Calculated properties

r²SCAN+U predicts that a substitutionally disordered alloy of Sr$_{2}$Mo$_{0.5}$Ru$_{0.5}$O$_{4}$ (Immm) (remark: One of its two starts of the spins gave no result, and may have been far lower, so its energies are only upper limits) has a formation energy of -2.6 eV/atom.
r²SCAN with HSE06 band edges gives the Al$_{\mathrm{Ge}}$ defect in BaGeSi$_{3}$O$_{9}$ (P-6c2) (remark: further charges may be stable) a unpaired electrons (charge 0) of 1 and a unpaired electrons (charge -1) of 0.00.
DFT (r2SCAN) gives a RuY$_{3}$(001) slab (Pnma) (top layer Ru, then Y) a work function of 3.2 eV.
r²SCAN+rVV10 gives PuSbI6 (C2) a magnetisation of 0.17 T.
hybrid DFT (HSE06) predicts that an In$_{2}$GeSe(110) slab (I-42d) (top layer In, then GeSe, from the bulk band edges) has an ionization potential of 5.1 eV.
r²SCAN+rVV10 predicts that AuSbSe (Pca21) has an exfoliation energy of 25.8 meV/Å², an exfoliation energy of 161 meV/atom and a layer ionisation energy of 5.23 eV.
DFT (r2SCAN) predicts that an Al$_{2}$Rh$_{4}$NiFe(100) slab (P4/mmm) (top layer FeRh$_{2}$Al, then NiRh$_{2}$Al) has a work function of 4.7 eV.
DFT (r2SCAN) gives the (100) surface of Mn (P4132) (ending in 2 Mn over Mn) a surface energy of 1.9 J/m2.